First-principles data

* O atom transfer from adsorbed WO$_{2}$F to the Si-terminated (112) surface of tetragonal WSi$_{2}$, leaving WOF*: optB88-vdW//rev-vdW-DF2 (remark: the same calculation in rev-vdW-DF2 missed its lab check; the saddle has no imaginary mode on a rigid slab; the surface itself rearranges; the barrier may be too low, as DFT didn't follow the whole path) barrier height from the adsorbed reactant to the transition state 1.09 eV
* amorphous SiO2, one NH3 molecule, at one cell's bottleneck, in a ring of 9 Si and 9 O atoms, centred 2.48 Å from the nearest atom of the undisturbed glass, closest contact H to O 2.27 Å: transition-state theory on r2SCAN+rVV10 (remark: not checked against measurements; a learned potential made the glass; may hold only below about 10^3 Pa; uncertain by an order of magnitude or more; a real film may be far more permeable) log10 of that cell's dilute-gas permeability in mol/(m s Pa) at 25 °C -15.2
* amorphous InGaZnO4 of low density (5.24 g/cm³), O atom (bonded to 1 In, 2 Ga and 1 Zn; to 1 In and 2 Ga without the defect; 3.89 Å from the defect) at interstitial H (charge +1; as a hydroxyl; nearest metals Ga at 2.3 Å, Zn at 2.6 Å, Zn at 2.8 Å, Ga at 3.3 Å and In at 3.5 Å): r2SCAN (remark: such values missed their lab check; a learned potential made the glass) oxygen-17 quadrupolar coupling C_Q 3.91 MHz, EFG asymmetry parameter η 0.50
* HfN in #225, Co substituting for Hf (CoHf), chemical potentials bounded by the elemental phases or spontaneous vacancy formation, competing compounds not considered: RPBE on r2SCAN geometries (remark: not checked against measurements) heat of solution of bulk cobalt at the Hf-rich limit 2.64 eV, heat of solution of bulk cobalt at the N-rich limit 1.87 eV
* adsorbed ClF$_{3}$ on clean anatase-TiO$_{2}$(101), coverage 0.86 per nm², reacted: split into F2Cl (on O) and F (on Ti), 1 Cl-F bond opened: ωB97M-V//r2SCAN+rVV10 (remark: not checked against measurements; other products may be lower) E$_{ads}$ for reactive adsorption from the gas phase (negative if exothermic) -1.24 eV
* Si$_{3}$Ge (P-4m2) at a substitutional Ga doping level of 1.5×10²¹/cm³ (12.5% of Ge positions), long-range-ordered alloy, regularly spaced neutral dopants, constrained to the pristine r2SCAN cell, no SO coupling: r2SCAN (remark: not checked against measurements) energy of the conduction valley at 0.33 of the way from Γ to Z relative to the band edge (undoped host) 0.189 eV, change on doping in the energy of the conduction valley at 0.33 of the way from Γ to Z relative to the band edge -0.024 eV
* electron-attachment-induced PH$_{3}$ loss from gas-phase W(CO)$_{2}$(PH$_{3}$) giving W(CO)$_{2}$⁻: B2GP-PLYP-D3(BJ)//ωB97X-D3(BJ) (remark: not checked against measurements) thermochemical threshold E$_{th}$(0 K) 0.68 eV
* interstitial O in the subsurface of Co/Si-terminated CoSi(100), 1.3 O atoms/nm², lowest-energy site within 2.15 Å below the surface: r2SCAN+rVV10 on rescaled rev-vdW-DF2 geometries (remark: the same calculation in rev-vdW-DF2 missed its lab check on pure metals; the slab may have a lower magnetic state; the clean slab may be magnetic) O incorporation energy referenced to gaseous H$_{2}$O minus H$_{2}$ (negative means exothermic) 2.45 eV
* gaseous CHF2OCH3, name: difluoromethyl methyl ether: ωB97X-D3(BJ) zero-point energy 1.799 eV
* Hf(NEt2)4 adsorbed on TiN(111), with a full layer of O in the places of the next N, coverage 0.68 × 10¹⁴ cm⁻², molecular state: rev-vdW-DF2 (remark: an idealized termination; a bond of the surface opens) shortest bond length between an N atom of the adsorbate and an Ti atom of the surface 2.05 Å
* hydroxylated m-ZrO$_{2}$(-111) slab carrying 4.5 bridging OH per nm², bis(cyclopentadienyl)dimethylhafnium adsorbed, in-plane cell area 1.33 nm², pressure of the gas 10 Pa: transition-state theory on r2SCAN+rVV10 (remark: not checked against measurements; includes a rearrangement of the surface) log10 θ$_{eq}$ of the intact molecule at 250 °C, neglecting reactions -4.7
* gas-phase dissociative ionization e⁻ + Rh(acac)(C2H4) → Rh(C2H4)⁺ + acac + 2 e⁻, acac: acetylacetonato: PBE0-D3(BJ)//ωB97X-D3(BJ) (remark: not checked against measurements) thermochemical threshold E$_{th}$(0 K) 10.46 eV
* Ir(CH$_{3}$)F$_{5}$ + H → IrF$_{5}$ + CH$_{4}$ reaction with all species adsorbed on Al/Ir-terminated IrAl(110): harmonic transition-state theory on rev-vdW-DF2 (remark: this method missed its lab check on barriers; only an estimate, as no saddle converged) log10 of the forward rate constant in site⁻¹ s⁻¹ at 200 °C and unit coverages 0.6, log10 of the forward rate constant in site⁻¹ s⁻¹ at 300 °C and unit coverages 3.1, log10 of the forward rate constant in site⁻¹ s⁻¹ at 400 °C and unit coverages 4.8, log10 of the reverse rate coefficient in s⁻¹ per surface site at 300 °C, for unit coverages of the reacting species -7.9
* CHC on Mo(110), surface cell area 1.12 nm²: rev-vdW-DF2 Φ at 3.6 adsorbates per nm² 4.49 eV, average net Bader charge on each adsorbate at 3.6 nm^-2 -1.31 e, Φ at 4.5 adsorbates per nm² 4.43 eV, average net Bader charge on each adsorbate at 4.5 nm^-2 -1.27 e, Φ at 5.3 adsorbates per nm² 4.37 eV, average net Bader charge on each adsorbate at 5.3 nm^-2 -1.24 e
* amorphous Si3N4 with 4.3 NH2 and 4.3 NH per nm², O atom (bonded to C and Al; accepting 2 H bonds from N) of intact adsorbed AlMe2(OiPr), coverage 0.86 per nm²: PBEsol ΔSCF on r2SCAN+rVV10 geometries (remark: its lab check passed, but had no case like this; one small patch, and a learned potential made the glass; the surface is metastable, as it has a lower form) BE(O 1s) relative to E$_{vac}$ of the surface prior to adsorption (single-line experimental calibration) 534.84 eV
* gas-phase dissociative electron attachment e⁻ + AlMeCl2 → AlMeCl + Cl⁻: PBE0-D3(BJ)//ωB97X-D3(BJ) (remark: not checked against measurements) thermochemical threshold E$_{th}$(0 K) 1.45 eV
* hydroxylated m-HfO$_{2}$(001) [7.6 bridging OH nm⁻²], etch step *Hf + *OH + HCl(g) → *Hf-Cl + H2O(g) (HCl turning OH into H2O), 1.06 nm² surface cell: RPBE//r2SCAN+rVV10 (remark: not checked against measurements) energy of adsorption before the reaction step (negative if bound) 0.09 eV, reaction energy from the separated reactants to the separated products 0.12 eV
* ring cleavage of surface-bound cyclo[CCCH$_{2}$CH$_{2}$CCCHCH] to give the open-chain species CCH$_{2}$CH$_{2}$CCCHCHC* on Ru(0001): r2SCAN+rVV10//rev-vdW-DF2 (remark: the same calculation in rev-vdW-DF2 missed its lab check) barrier height from the adsorbed reactant to the transition state 0.48 eV
* first transition state in the aqueous cleavage of the Si-H bond of Si(OH)2F-H by water, 3 further explicit waters, in pure water, associative path; at this point: Si-O forms and 2 H transfers: ωB97M-V/SMD//B3LYP-D4 Si–H(leaving group) Wiberg bond index 0.82, IAO charge on the central Si atom 1.67 e, leaving H atom charge (IAO) -0.25 e, Wiberg bond index (WBI) for the incipient Si–O bond 0.51
* Rh in Fm-3m, in shear on (111) along [-1-12], other stresses relaxed: RPBE (remark: the same calculation in r2SCAN missed its lab check) ideal shear strength (ISS) taken as the first peak in true stress 18.3 GPa
* trisilylamine adsorbed on bare InP(110), coverage 0.68 × 10¹⁴ cm⁻², molecular state: HSE06-D3//r2SCAN+rVV10 (remark: the same calculation in r2SCAN+rVV10 missed its lab check) energy of adsorption, negative when adsorption is favorable -1.04 eV
* SnPdLa in #62, crystal structure from r2SCAN, cell edges b, a, c in order of increasing length: r2SCAN + Boltzmann transport with a constant mean free path (remark: this method missed its lab check) effective carrier density derived from the magnitude of the averaged Hall coefficient at 295 K 3.79 ×10²² cm⁻³, μ$_{H}$/λ at 295 K (mean free path λ in nm) 0.804 cm2/V·s
* free-standing Hf$_{0.5}$Zr$_{0.5}$O$_{2}$ slab (parent phase: polar orthorhombic Pca21, orientation: (001), cation layers: 6), polar axis c, Hf and Zr in alternate planes, at +1.5% biaxial strain, with 1 × (OH⁻ added on the positive face and H⁺ added on the negative face) per 27 Å² cell: r2SCAN+rVV10 (remark: not checked against measurements) average metal–oxygen bond distance for O bonded to 2 cations at the negatively poled surface 2.01 Å, mean atoms-in-molecules (AIM) charge per O atom bonded to 2 cations at the negative (P−) polar face -1.23 e, average metal–oxygen bond distance for O bonded to 3 cations at the negatively poled surface 2.18 Å, mean atoms-in-molecules (AIM) charge per O atom bonded to 3 cations at the negative (P−) polar face -1.35 e, average metal–oxygen bond distance for O bonded to 4 cations at the negatively poled surface 2.18 Å, mean atoms-in-molecules (AIM) charge per O atom bonded to 4 cations at the negative (P−) polar face -1.33 e
* bare (010) surface of NiSi (space group Pnma, b < a and b < c), surface Ni atom (bonded to H and 4 Si, and to Ge of the adsorbate; 0.3 Å above the adsorbate-free surface's top heavy atom) beside intact adsorbed GeH4, surface concentration Γ = 0.89 nm⁻²: r2SCAN+rVV10 (remark: the thin slab distorts; the surface is metastable, as it has a lower form; partly dissociated, with a bond stretched by over 18%; at best metastable, as a reacted form is lower) length of the Ni–H bond 1.58 Å, smallest bond length d(Ni–Si) 2.27 Å, longest Ni–Si bond 2.42 Å, d(Ni–Ge_ads) 2.35 Å